Calculated properties

| Formula | Symmetry | Case | Functional | Result |
|---|---|---|---|---|
| Zr3CoSi3 | C2/m | - | HSE12s | electronic DOS in a window of about ±0.4 eV centered on the Fermi energy 0.376 states/eV per atom |
| Ru2Co2PtAl5 | P4mm | neutral Co vacancy (14-fold site), supercell size: 40 atoms | r²SCAN+rVV10 | electronic DOS in a window of about ±0.4 eV centered on the Fermi energy 0.421 states/eV per atom; spin polarisation near the Fermi level 0.77 % |
| TaIrO4(100) surface | C2/m | slab thickness = 11.9 Å | r²SCAN+D3(BJ)-ATM | surface energy γ 1.71 J/m² |
| K8Na3LiP4 | Imm2 | - | HSE06 hybrid DFT | computed band gap E_g 1.11 eV |